DFT (PBEsol) gives SiGe (No. 44) (-0.5% biaxial strain parallel to (010)) (remark: doubtful: the gap is so narrow that the bands may be inverted) a hole mass (harmonic mean over directions) of 0.148 m_e. TPSS gives AlSb (F-43m) (-0.8% biaxial strain in the (001) plane) an energy relative to the unstrained cell of 1.000 meV/atom and a mean in-plane stress, positive in tension of -0.666 GPa.